SiCl4 on P-dimer-terminated InP(100)-(2×2) with an H coverage of one per dimer (coverage 0.72 per nm², reacted: split into SiCl3 (on P) and Cl (on In), 1 Si-Cl bond opened) was studied in r2SCAN+rVV10 (remark: not checked against measurements; other products may be lower), where its reactive adsorption energy from the gas (negative if exothermic) equals -0.77 eV. SiBr3I* on Si-terminated t-WSi2(112) was studied in optB88-vdW//rev-vdW-DF2 (remark: the same calculation in rev-vdW-DF2 missed its lab check on binding energies; an adsorbate has partly split), where its harmonic free energy of adsorption at 10 Pa (200 °C) equals 0.04 eV, its harmonic free energy of adsorption at 10 Pa (300 °C) equals 0.29 eV and its harmonic free energy of adsorption at 10 Pa (400 °C) equals 0.53 eV. Within ωB97M(2)//PBE0-D3(BJ), the gas-phase reaction Pb(NMe2)4 → Pb(NMe2)3 + NMe2 (remark: not checked against measurements) is found to have a bond dissociation enthalpy at 298 K of 112.6 kJ/mol. Within DFT (r2SCAN), Si on Ti's site paired with one Ti vacancy in titanium monosilicide (No. 62) (remark: this method missed its lab check on diffusion in compounds; its lowest form is 2 × Ti vacancy plus Si interstitial; a lower path may exist; uses lower magnetic states in which it wasn't relaxed) is found to have a saddle-point energy relative to the unreconstructed defect (along b) of 2.45 eV, a migration barrier (along c) of 2.76 eV, an activation energy of diffusion, formation plus migration (along c, stoichiometric crystal at 300 °C) of 8.46 eV and a saddle-point energy relative to the unreconstructed defect (along c) of 2.73 eV. The etch step F2(g) → 2 F (each on 1 Si) (F2 breaking its F-F bond) on bare Si(100), with buckled dimers (p(2×2)) (1.18 nm² cell) was studied in RPBE//r2SCAN+rVV10 (remark: not checked against measurements), where its reaction energy (from the separated reactants to the product) equals -8.53 eV. oxygen interstitial (O_i) in amorphous In-Zn oxide with In:Zn = 5:1 (site hosting a peroxo group at defect charge 0, each O bound to two In (2.12, 2.19 Å for one and 2.18, 2.42 Å for the other), Fermi level at the bottom of the conduction band, with respect to 1/2 O2) was studied in hybrid DFT (HSE06) (remark: a learned potential made the glass; not checked against measurements, and a related check on crystals missed; one site in one model), where its formation energy (charge 0) equals 0.74 eV and its formation energy (charge -2) equals 0.29 eV. the gas-phase reaction WF6 + SiH(NH2)3 → WHF5 + SiF(NH2)3 (second reactant: a molecular model of a hydride on nitride; surface modeled: silicon nitride) was studied in CCSD(T)//ωB97X-D3(BJ) (remark: not checked against measurements), where its reaction enthalpy at 298 K equals -1.5 kJ/mol. Within ωB97M-V//ωB97X-D3(BJ), the gas-phase dissociation NbMe5 → NbMe4 + CH3 (remark: not checked against measurements) is found to have a bond dissociation energy at 0 K of 1.86 eV. Within one-shot HSE06 on r2SCAN+rVV10 orbitals and geometries, an unsupported 6-cation-layer (001) slab cleaved from ferroelectric o-HfO2 (Pca21) (polar axis c, 1×2 cell, with 2 × (OH⁻ added on the positive face and H⁺ added on the negative face), doped with 1 Al for Hf and 1 interstitial H per 52 Å² cell, dopants in the middle layers) (remark: not checked against measurements) is found to have a solution energy (taking up corundum and H2O and giving off monoclinic HfO2) of 0.688 eV per Al. Within optB86b-vdW, a bilayer of H-WSTe (S-W-Te from the bottom) on WSe2 midway between AbA BaB and AbA CbC stacking (stacking listed bottom to top, anions in uppercase, layers strained to a common in-plane lattice constant) (remark: not checked against measurements) is found to have an electrostatic potential step (vacuum above minus below) of 1341.1 mV. Within ωB97M-V/SMD//B3LYP-D4, the intermediate in the aqueous cleavage of the Si-O bond of Si(CH3)3-OSi(OH)3 (a cluster model of a silylated oxide or low-k film) by NH2O⁻ (3 further explicit waters, etchant at 1 mol/L, associative path; at this point: adduct) is found to have a Si-O Wiberg bond order (bond to the leaving group) of 0.39, an intrinsic atomic orbital charge on the central Si of 1.50 e and an intrinsic atomic orbital charge on the leaving O of -1.03 e. Within harmonic transition-state theory on rev-vdW-DF2, the reaction MoO(NH)Cl3* + H* → MoO(NH)Cl2* + HCl* on Mo/N-terminated β-Mo2N(001) (remark: this method missed its lab check on barriers; a much lower path may exist; only an estimate, as no saddle converged) is found to have a log10 of the forward rate constant in s⁻¹ (200 °C, per site at unit coverages) of -5.7, a log10 of the forward rate constant in s⁻¹ (300 °C, per site at unit coverages) of -2.3 and a log10 of the forward rate constant in s⁻¹ (400 °C, per site at unit coverages) of 0.1. HCl adsorbed on GaN(0001), with OH on three in four of the top Ga atoms and H2O on the rest (coverage 0.95 per nm², reacted: split into Cl (unbound) and H (on O), 1 Cl-H bond opened) was studied in rev-vdW-DF2//r2SCAN+rVV10 (remark: not checked against measurements; the slab has an unscreened polarization field; the surface is metastable, as it has a lower form; other products may be lower), where its reactive adsorption energy from the gas (negative if exothermic) equals -0.89 eV. Within LAK on r2SCAN geometries, a Ga atom (bonded to 4 O; 3.75 Å from the defect) at interstitial H (charge -1; as a hydroxyl; nearest metals Zn at 2.4 Å, Zn at 2.5 Å, Zn at 2.6 Å, Zn at 2.8 Å and Ga at 2.8 Å) in non-crystalline Ga-Zn oxide of metal composition Ga:Zn = 2:1 (remark: such values missed their lab check; a learned potential made the glass; metals trap two of the electrons, and in HSE06 such forms are almost never as stable as charge +1; includes a lasting rearrangement of the glass) is found to have a quadrupole coupling C_Q of ⁷¹Ga of 13.9 MHz. Within rev-vdW-DF2, the SiH2CH3* → CH3* + SiH2* reaction on silicon-terminated MnP-type RhSi(011) (axes b < a < c) (remark: this method missed its lab check) is found to have an activation barrier from the adsorbed reactant of 0.80 eV. An In atom (with a share of the trapped electrons; neighbours O at 2.06, 2.06, 2.12 and 2.23 Å; nearest metal Zn at 2.82 Å; 1.92 Å from the defect) at an O vacancy (charge 0; the missing O was bonded to 1 In and 3 Zn; nearest metals Zn at 1.5 Å, Zn at 1.7 Å, In at 1.9 Å, Zn at 2.5 Å and Zn at 3.6 Å) in amorphous indium gallium zinc oxide with an atomic ratio of In:Ga:Zn = 1:1:4 was studied in DFT (r2SCAN) (remark: not checked against measurements; a learned potential made the glass; with the core hole its sign may differ), where its initial-state In 1s binding-energy shift (relative to its element's mean in the defect-free film) equals 0.07 eV and its initial-state In 1s binding-energy shift (relative to the same atom without the defect) equals 0.48 eV. the fragmentation of surface-bound Al(N(CH3)2)(C2H5) into Al(C2H5) and N(CH3)2 adsorbates on the aluminum-terminated (110) facet of Al3Ti was studied in optB88-vdW//rev-vdW-DF2 (remark: the same calculation in rev-vdW-DF2 missed its lab check), where its activation barrier from the adsorbed reactant equals 0.79 eV. The reaction Si-N + NH3 → Si-NH2 + H-N of one molecule with one Si-N bond in vitreous Si3N4 (final state of the reaction at one typical site: 1.74 Å bond, attacked Si with 4 N neighbors, leaving N with 3 Si neighbors, angles to the bond 118° and 124°) was studied in r2SCAN+rVV10 (remark: a learned potential made the glass; other bonds change too; the attacked bond doesn't fully break), where its distance from the attacked Si to the leaving N equals 1.84 Å, its distance from the attacked Si to the molecule's N equals 1.98 Å, its distance from the molecule's N to the transferred H equals 3.43 Å and its distance from the leaving N to the transferred H equals 1.05 Å. Within DFT (r2SCAN), a free-standing 1.78 nm thick (110) film of molybdenum (No. 229) (8-atomic-layer slab, ordered H adsorption on the top side at a coverage of 7.1 × 10¹⁴ atoms/cm², conduction along [001] at 300 K) (remark: not checked against measurements) is found to have a ballistic conductance per width (Fermi level shifted by -0.2 eV) of 24.7 G₀/nm, a ballistic conductance per width (Fermi level shifted by -0.1 eV) of 25.5 G₀/nm, a ballistic conductance per width (Fermi level shifted by +0.1 eV) of 25.9 G₀/nm and a ballistic conductance per width (Fermi level shifted by +0.2 eV) of 27.1 G₀/nm. the gas-phase reaction W(OEt)6 + H2O → W(OH)(OEt)5 + EtOH was studied in r2SCAN-D4//PBE0-D3(BJ) (remark: not checked against measurements; the barrier from the reactants' complex may be much higher), where its activation enthalpy at 298 K (one step, from separated reactants) equals 52.6 kJ/mol. Within harmonic transition-state theory on r2SCAN+rVV10//rev-vdW-DF2, the reaction CH3NH* → CH3* + NH* on Sc/Si-terminated ScSi(010) (axes c < a < b) (remark: the same calculation in rev-vdW-DF2 missed its lab check on barriers; the program warned about an electronic state) is found to have a log10 of the backward rate constant in s⁻¹ (300 °C, per site at unit coverages) of -4.2. Within DFT (r2SCAN), an O atom (bonded to 1 In, 2 Ga and 1 Zn; 2.93 Å from the defect) at an O vacancy (charge 0; the missing O was bonded to 1 In, 1 Ga and 1 Zn; nearest metals Ga at 1.4 Å, Zn at 1.6 Å, In at 2.4 Å, Ga at 3.1 Å and In at 3.4 Å) in amorphous indium gallium zinc oxide with an atomic ratio of In:Ga:Zn = 1:3:2 (remark: such values missed their lab check; a learned potential made the glass) is found to have a quadrupole coupling C_Q of ¹⁷O of 3.11 MHz and a field-gradient asymmetry η of 0.69. Within PBE0-D3(BJ) on r2SCAN+rVV10 geometries, the reaction Si-O + H2O → Si-OH + H-O of one molecule with one Si-O bond in borophosphosilicate glass with three B and two P to 14 Si (modelled as Si28B6P4O75) (at one 1.62 Å bond picked for a low transition state, with the attacked Si bonded to 4 O, and the leaving O to 2 Si at an angle of 144° to the bond) (remark: barely checked against measurements; the glass is a bond-switching model; probably about 0.2 eV too low, to judge by coupled cluster on molecules) is found to have a transition-state energy (relative to the free gas and the empty glass) of 0.51 eV and an activation barrier (from the molecule's lowest state beside the bond) of 0.95 eV. Within detailed balance with unit sticking on optB88-vdW//rev-vdW-DF2, Ni(iPr-amd)2 adsorbed on Al/Ni-terminated NiAl(110) (iPr-amd: N,N'-diisopropylacetamidinate) (remark: the same calculation in rev-vdW-DF2 missed its lab check on binding energies) is found to have a log10 of the desorption rate constant in s⁻¹ (200 °C) of -3.3, a log10 of the desorption rate constant in s⁻¹ (300 °C) of 1.0 and a log10 of the desorption rate constant in s⁻¹ (400 °C) of 4.0. Within r2SCAN + T-matrix and Boltzmann transport, an interstitial H atom in zinc-blende GeSi (ordered cell, defect charge +1, defect density 1e20 cm⁻³, scattering by free carriers not included) (remark: this method missed its lab check on dopants that give free carriers; the real, disordered material conducts heat much less well; rough, as an atom is too loosely held to be harmonic) is found to have a reduction of the lattice thermal conductivity at 300 K of 31 % and an added thermal resistivity at 300 K of 3.6 m K/kW. Within PBE0-D3(BJ)//ωB97X-D3(BJ), ion-pair dissociation of gaseous V(SH) into V⁺ and SH⁻ by electron impact (remark: not checked against measurements) is found to have a thermochemical threshold energy at 0 K of 7.80 eV. Within transition-state theory on HSE06-D3(BJ)//r2SCAN+rVV10, tetrakis(dimethylamido)hafnium adsorbed on a full inhibitor layer of acetylacetone (enol) (bound by Hacac + OH* → C5H7O2* + H2O; 2.8 per nm²) on w-CoO(0001) with a bridging OH density of 5.7 × 10¹⁴ cm⁻² (Co native oxide model) (1.40 nm² surface unit cell) (remark: not checked against measurements; with estimated vibrations) is found to have a log10 of the rate constant of molecular desorption in s⁻¹ (150 °C) of 12.1. A Zn atom (bonded to 4 O; 3.44 Å from the defect) at an O vacancy (charge +2; the missing O was bonded to 2 In and 1 Ga; nearest metals In at 2.5 Å, In at 2.6 Å, Ga at 2.6 Å, Ga at 3.2 Å and Zn at 3.2 Å) in amorphous InGaZnO4 (cooled at 3 K/ps) was studied in LAK on r2SCAN geometries (remark: such values missed their lab check; a learned potential made the glass), where its quadrupole coupling C_Q of ⁶⁷Zn equals 20.7 MHz. the gas-phase reaction CH3C(CH2)NC(CH3)NC(CH3)CH3 → CH3C(CH2)NCCH3 + CH3C(CH3)N was studied in PBE0-D3(BJ) (remark: not checked against measurements), where its reaction enthalpy at 298 K equals 325.9 kJ/mol and its reaction entropy at 298 K and 1 bar equals 195 J/(mol K). In2PdSr (No. 63) (r2SCAN-optimized geometry with lattice parameters a < c < b) was studied in PBEsol + Boltzmann transport with a constant mean free path (remark: not checked against measurements), where its transverse orbital magnetoresistance Δρ/ρ (averaged over three axes, with field times mean free path at 100 T nm) equals 2.8 %, its transverse orbital magnetoresistance Δρ/ρ (averaged over three axes, with field times mean free path at 1000 T nm) equals 53 %, its longitudinal orbital magnetoresistance Δρ/ρ (averaged over three axes, with field times mean free path at 100 T nm) equals 0.94 % and its longitudinal orbital magnetoresistance Δρ/ρ (averaged over three axes, with field times mean free path at 1000 T nm) equals 17 %. Within one-shot HSE06 on r2SCAN+rVV10 orbitals and geometries, a t-HfO2 (112) slab in vacuum (P42/nmc, 8 cation layers) (planes indexed using lattice constants 3.6, 3.6, 5.2 Å, after adsorption of 4 H2O on each face of the 36 Å² cell) (remark: not checked against measurements) is found to have an energy of the crystal that it was cut from relative to the bulk monoclinic (P21/c) phase of 155.5 meV per cation. [Zn(SO3)(H2O)5] (solvent: water) (octahedral, singlet, ligand bound by 1 O; ligand, in any protonation state: sulfite) was studied in B3LYP-D4/C-PCM with no outer waters, where its bond length from Zn to the ligand's O equals 2.042 Å, its shortest bond length from Zn to water equals 2.145 Å and its longest bond length from Zn to water equals 2.170 Å.